Simulation summary

Compound, Case, Theory, Remark, Result
"monoclinic HfO2(001) (aminated, bridging NH2: 3.8 nm⁻², bridging OH: 3.8 nm⁻²)", "reaction Ru(EtCp)2 → Ru(EtCp)* + EtCp* (Ru(EtCp)2 = bis(ethylcyclopentadienyl)ruthenium), A = 1.06 nm², P = 10 Pa", transition-state theory on optB88-vdW//r²SCAN+rVV10, "r2SCAN+rVV10 missed its lab check on sticking probabilities; a lower path may exist; crowded by its periodic images; the product can fall back, so it assumes a further step that takes 1 s; the slab has a lower form; with estimated vibrations", "log10 of the site-normalised net rate (s⁻¹) at 150 °C, parallel reactions not considered -34.3; log10 of the site-normalised net rate (s⁻¹) at 250 °C, parallel reactions not considered -30.4; log10 of the site-normalised net rate (s⁻¹) at 350 °C, parallel reactions not considered -27.7; log10 of the site-normalised net rate (s⁻¹) at 450 °C, parallel reactions not considered -25.8"
clean Ru(0001), "reaction Ru(EtCp)2 → C14H17Ru* + H* (by C-H scission; Ru(EtCp)2 = bis(ethylcyclopentadienyl)ruthenium) at a full inhibitor layer of (tert-butyl)(dimethylamino)dimethylsilane (bound by SiMe2(tBu)(NMe2) → SiC8H20N* + ½ H2; 1.9 per nm²), A = 1.57 nm², P = 10 Pa", transition-state theory on rev-vdW-DF2//r²SCAN+rVV10, "not checked against measurements; an unconfirmed saddle; assumes that the H is carried off; the inhibitors move aside, over an unknown barrier; with estimated vibrations", "log10 of the site-normalised net rate (s⁻¹) at 150 °C, parallel reactions not considered -15.7; log10 of the site-normalised net rate (s⁻¹) at 250 °C, parallel reactions not considered -13.1; log10 of the site-normalised net rate (s⁻¹) at 350 °C, parallel reactions not considered -11.2"
bare TiN(100) slab, "reaction [C2H5S]* + MoCl5 → Cl* + [C2H5S]MoCl4* at a full inhibitor layer of diethyl disulfide (bound by Et2S2 → 2 C2H5S*; 2.8 per nm²), less one molecule per cell,, A = 1.78 nm², P = 10 Pa", transition-state theory on optB88-vdW//r²SCAN+rVV10, "not checked against measurements; from a constrained structure, not a true saddle; in the adsorbed product the ligand only bridges to the surface; the adsorbed precursor is ionized, so this holds only at about one per cell; with estimated vibrations", "log10 of the site-normalised net rate (s⁻¹) at 250 °C, parallel reactions not considered 4.1; log10 of the site-normalised net rate (s⁻¹) at 400 °C, parallel reactions not considered 4.1; log10 of the site-normalised net rate (s⁻¹) at 550 °C, parallel reactions not considered 4.0"
"amorphous SiO2 with a methylated surface, used as a model of SiOCH, having 2.8 Si-CH3 and 1.4 OH per square nanometer", "reaction [C4H9O3P]H* + Ru(EtCp)(dmpd) → [C4H9O3P]Ru(EtCp)* + Hdmpd (Ru(EtCp)(dmpd) = (2,4-dimethylpentadienyl)(ethylcyclopentadienyl)ruthenium) at a full inhibitor layer of butylphosphonic acid (bound by BuPO3H2 + OH* → PC4H10O3* + H2O; 0.7 per nm²), A = 1.45 nm², P = 10 Pa", transition-state theory on HSE06-D3(BJ)//r²SCAN+rVV10, "not checked against measurements; from a constrained structure, not a true saddle; one patch of a glass that a learned potential made; the slab may have a lower form; the top may be a constrained point on the way into the layer; with estimated vibrations", "log10 of the site-normalised net rate (s⁻¹) at 150 °C, parallel reactions not considered -11.2; log10 of the site-normalised net rate (s⁻¹) at 250 °C, parallel reactions not considered -9.3; log10 of the site-normalised net rate (s⁻¹) at 350 °C, parallel reactions not considered -8.0"